- MoO(PO4) [Cc], (010) surface, ending in 2 O (out of MoO2) over Mo (out of MoO2) and O, from the bulk band edges: r2SCAN+U CBM depth below vacuum 5.5 eV
- Ag2InGaO4 [P-3m1], (01-11) slab, top layer half a plane of Ga, then O, from the bulk band edges: r²SCAN CBM depth below vacuum 4.3 eV
- Be2SeS [I-42d], (110) slab, top layer Be2SeS, then Be2SeS, from the bulk band edges: r²SCAN CBM depth below vacuum 3.1 eV
- CaSc2S4 [Pnma], (100) slab, top layer Ca, then S, from the bulk band edges: HSE06 CBM depth below vacuum 3.2 eV
- Tl2Zn(SO4)2·6H2O [P21/c], (100) surface, ending in O over O and TlH, from the bulk band edges: r²SCAN CBM depth below vacuum 1.9 eV
- Sr2AgIrO6 [P-1], (001) slab, top layer O, then O and AgIrO, from the bulk band edges: r²SCAN CBM depth below vacuum 5.7 eV
- YNiSb [F-43m], (110) slab, top layer YNiSb, then YNiSb, from the bulk band edges: r²SCAN CBM depth below vacuum 3.3 eV
- Li3SrMnN3 [R-3], (10-14) slab, top layer Li (out of LiN), then N (out of LiN) and Li, from the bulk band edges: r²SCAN CBM depth below vacuum 1.5 eV
- Zn2MoO4(TeO3) [P21], (101) slab, top layer O, then OTe, MoO, 2 O, ZnO2 and Zn, from the bulk band edges: r²SCAN CBM depth below vacuum 4.0 eV
- KLiYF5 [P21/c], (010) surface, ending in F over K, F, F and F, from the bulk band edges: r²SCAN CBM depth below vacuum 0.1 eV
- Rb3TiF7 [P4/mbm], (100) slab, top layer Rb, then F, from the bulk band edges: r²SCAN CBM depth below vacuum 2.7 eV
- BaAl2Si3O4N4 [Cmc21], (130) slab, top layer AlON2, then Si, from the bulk band edges: r²SCAN CBM depth below vacuum 2.0 eV
- PdSiSe3 [C2/m], (100) slab, top layer Se, then Se and Pd, from the bulk band edges: HSE06 CBM depth below vacuum 4.3 eV
- Rb2Nb6VCl18 [R-3], (10-11) slab, top layer Cl, then 2 Cl, from the bulk band edges: r2SCAN+U CBM depth below vacuum 4.0 eV
- CoC4N2H4Cl2 [Cmmm], (010) slab, top layer 2 H, then Cl, from the bulk band edges: r2SCAN+rVV10 CBM depth below vacuum 4.1 eV
- Sr6HfO8 [Fm-3m], (210) surface, ending in O over Sr4O2, from the bulk band edges: HSE06 CBM depth below vacuum -0.3 eV